Task: estimate the r2SCAN meta-GGA result for TiTa2Mn3 in P4/mmm, #123.
Answer: permittivity at 633 nm (ε1) 19 and permittivity at 633 nm (ε2) 29